When TiTaAl4 [Amm2] (+1% biaxial strain in the (010) plane) is calculated with PET-OMAD-S (machine-learned potential), the mean atomic volume is 15.8 A^3/atom. When ordered Mg0.25Zn0.75Te [Cm, no. 8] is calculated with DFT (PBEsol), the mean distance between the tellurium site and the 4 closest atoms is 2.667 Å. We ran DFT (PBE) on TaMoC2 [Pmm2] and found that its DOS within ~0.2 eV of EF is 0.618 states/eV per atom and its average Fermi velocity is 3.668 10⁵ m/s. When the yttrium aluminum oxide YAlO3 [Imma, no. 74] is calculated with AM05 (remark: doubtful: it includes the strain energy of another functional's geometry), the total-energy difference E − E_R-3c is -2.24 meV per atom. When the cobalt nickel silicide CoNiSi4 [C2/m, no. 12] ((001) biaxial strain, ε = -2.4%) is calculated with SevenNet-l3i5 (machine-learned potential), the E_strain is 6.763 meV per atom and the half-trace of the in-plane stress tensor (compression negative) is -3.442 GPa. When MoP [P-6m2] (+2.4% biaxial strain in the (0001) plane) is calculated with AM05, the DOS within ~0.2 eV of EF is 0.454 states/eV per atom and the average Fermi velocity is 5.556 10⁵ m/s. We ran DFT (PBEsol) on the cobalt nickel silicide Co3Ni2Si10 [C2/m, no. 12] and found that its DOS within ~0.4 eV of EF is 0.212 states/eV per atom. We ran SevenNet-0+D3(BJ) (machine-learned potential) on the tantalum nitride TaN [I4_1md, no. 109] ((001) biaxial strain, ε = +2%) and found that its E_strain is 17.64 meV per atom and its half-trace of the in-plane stress tensor (compression negative) is 12.76 GPa. When Ba2SrPBi [P4/mmm, no. 123] is calculated with MACE-MPA-0 (machine-learned potential), the Hill shear modulus is 13.38 GPa, the Young's modulus E in the Hill approximation is 34.93 GPa, the elastic constant C11 is 48.53 GPa, the elastic constant C12 is 16.71 GPa, the elastic constant C13 is 19.88 GPa and the elastic constant C33 is 61.51 GPa. When WMoIr3Al7 intermetallic [P312, no. 149] is calculated with DFT (PBE), the DOS within ~0.4 eV of EF is 0.630 states/eV per atom. When LaScB2O6 [R-3] (+1.5% uniaxial strain along [11-20], other dimensions held) is calculated with PBE0, the calculated min. direct gap is 7.396 eV. We ran WC on the vanadium platinum silicide VPtSi [F-43m, no. 216] and found that its magnetic moment per atom is 0.33 μB per atom.